When SrPb3S4 (R-3m, #166) is calculated with r2SCAN+rVV10, the shear modulus is 33 GPa and the Young's modulus is 83 GPa. We ran r2SCAN, for its lowest face on Cu3Ru4O12 (Im-3, #204) and found that its surface energy is 1.40 J/m² and its work function is 5.72 eV. When Ba5P4 (Pnma) is calculated with r2SCAN+rVV10, the binding energy of a hydrogen-like acceptor is 46.6 meV, the orbital radius of a hydrogen-like acceptor is 7.1 Å and the static permittivity that screens a point charge is 21.8. We ran the study of doping limits (r2SCAN, against HSE06's band edges) on wurtzite-stannite Cu2ZnSiSe4 and found that its n-type doping limit below the conduction-band bottom is 1.05 eV, its p-type doping limit above the valence-band top is 0.03 eV and its higher doping limit is 1.05 eV. When Tl2GeS3 (P-1, #2) is calculated with HSE06, the energy of formation is -0.47 eV per atom. We ran r2SCAN on Ag2ZrTe3 (C2/m) and found that its volume is 28.6 Å³ per atom. We ran the study of a defect (r2SCAN+rVV10, against HSE06's band edges, with one trapped carrier's self-interaction removed) on interstitial Cl in RbNa2Bi (Pmmn) and found that its defect's formation energy in mid-gap, under the growth that favours it is 1.26 eV and its interstitial's formation energy in mid-gap, from its element is -2.76 eV. We ran r2SCAN on interstitial C in Ti5Si (R32) and found that its binding energy of one added C atom is 0.42 eV, its volume that one added C atom takes up is 6.9 Å³ and its change of the cell's net moment with one C atom added is 0.00 μB. We ran r2SCAN+rVV10 on monazite-type PrPO4 and found that its density is 5.29 g/cm³ and its energy above competing phases is -255 meV/atom. When ordered In0.5GaAl0.5O3 (C2/c, #15) (start: r²SCAN) is calculated with GW (G₀W₀@r2SCAN), the computed band gap is 4.65 eV. We ran r2SCAN on S at an interstitial site (S_i) in ZrSi2-type HfSi2 and found that its change of the cell's net moment with one S atom added is 0.00 μB. We ran r2SCAN+rVV10 on Cu2ZnSiTe2S2 (Fmm2, #42) and found that its net moment is 0.00 μB per atom.